Simulation summary

perovskite calcium hafnium sulfide was studied in r2SCAN with spin–orbit coupling, where its intrinsic conductivity normalised by the relaxation time τ at 900 K equals 0.00012 ×10¹⁸ per Ω m s.
Within HSE06 with spin–orbit coupling, CuAu-ordered copper indium disulfide [P-4m2] is found to have an intrinsic a-axis thermopower at 600 K of -615 uV/K, an intrinsic a-axis thermopower at 900 K of -376 uV/K, a Seebeck coefficient S_c of the undoped material at 600 K of -670 uV/K and a Seebeck coefficient S_c of the undoped material at 900 K of -426 uV/K.